First-principles data

At the r²SCAN+rVV10 level, C9H8MnO8 (P-1) shows a convex hull distance ΔE_hull of 119 meV atom⁻¹, an energy of cohesion of 5.19 eV atom⁻¹ and a ρ_calc of 2.11 g/cm3.

At the r²SCAN shifted to the HSE06 gap level, AgTa2O6 (silver tantalum oxide) (C2/m) shows a refractive index along the b axis at 589 nm of 2.68, a refractive index at 589 nm nearly parallel to a* of 3.44 and a refractive index n for 589 nm light polarised at 8° to the c axis of 8.62.

According to r²SCAN, PuTcB4 (plutonium technetium boride) (Pbam) has a B 2p electron count per atom (filled states) of 2.3 and a normalized first moment of the occupied B 2p projected density of states about E_F of -4.37 eV.

At the r²SCAN+U level, ZnNiP2O7 (P-1) shows a convex hull distance ΔE_hull of 13 meV atom⁻¹ and a ρ_calc of 4.24 g/cm3.

According to r²SCAN+rVV10 shifted to the HSE06 gap, Al2Te5 (aluminum telluride) (I4/m) has a zero-frequency electronic refractive index of 3.40, an electronic part of the relative permittivity (ε_el) of 11.6, a n(589 nm) of 4.94, a birefringence in the long-wavelength limit of 0.877, a 589 nm birefringence of 2.504 and an E_onset (direct absorption, α = 1/μm) of 2.01 eV.

At the r²SCAN+rVV10 level, Rb3CeSm3S8 (rubidium cerium samarium sulfide) (R-3m) shows a nearest-neighbour Ce–S distance of 2.74 Å, a nearest-neighbour Sm–S distance of 2.81 Å and a nearest-neighbour Rb–S distance of 3.33 Å.

According to r²SCAN with spin–orbit coupling, Cs2NaBiBr6 (Fm-3m) has a spin splitting of the valence band of 0.00 meV, a linear spin-splitting coefficient for holes of 0.00 eV Å, a conduction-band spin splitting of 0.00 meV and a SOC-induced spin-splitting parameter α (conduction band) of 0.00 eV Å.

At the r²SCAN level, FrEuF3 (francium europium fluoride) (Pm-3m) shows a real part of the dielectric function at 633 nm of 3.4 and a dielectric loss factor ε″ at 633 nm wavelength of 0.64.